Rb2AsGeH in P21/m by TPSS => effective mass of electrons 0.19 m₀
In5SbSe9 in P31m by r2SCAN+D3(BJ) => effective mass of electrons 0.48 m₀